DFT results

formula & space group & case & method & remark & effective mass of electrons [m_0] \\
\hline
Mg₂AgAlS₄ & Ama2, No. 40 & - & DFT (LDA) & - & 0.22 \\
MgZrO3 & P4mm & - & DFT (r2SCAN) & - & 0.46 \\
BaBi2In2O7 & R32 & - & DFT-PBEsol & - & 1.25 \\
WMo₂S₆ & - & ultrathin sheet, both in-plane lattice constants changed by +1.5% & hybrid DFT (HSE06) & - & 0.31 \\
Li3NbS2Se2 & Cc & Cc order with 67% unlike pairs & DFT (r2SCAN) & - & 1.76 \\
GaAl₆P₇ & R3m, No. 160 & - & DFT-PBEsol & - & 0.33 \\
HgCd₃TeSe₃ & R3m, No. 160 & - & DFT (r2SCAN) & - & 0.05 \\
BaCa3O4 & Cmmm & - & DFT-PBEsol & - & 0.55 \\
Pb₂MgZnTe₄ & Pm, No. 6 & - & DFT (r2SCAN) & - & 0.48 \\
KAgC2N2 & R-3m & -1% uniaxial strain along [1-100] & DFT (r2SCAN) & doubtful & 0.79 \\
SnO2 & - & sheet & optB88-vdW & - & 0.33 \\
RbK₅As₂ & P3m1, No. 156 & - & DFT (r2SCAN) & - & 0.15 \\
HgN4H8Cl2 & C2/m & - & LAK & - & 1.16 \\
CdZnTe2 & P-4m2 & - & DFT (r2SCAN) & - & 0.10 \\
C₆H₁₄N₂ & P2₁/c, No. 14 & +2.25% equibiaxial strain in (001), other strain components zero & r2SCAN+D3(BJ)-ATM & - & 1.33 \\
C₄H₅N₃O₂ & P1, No. 1 & +2% strain applied along the [010] axis & rVV10 & doubtful & 3.16 \\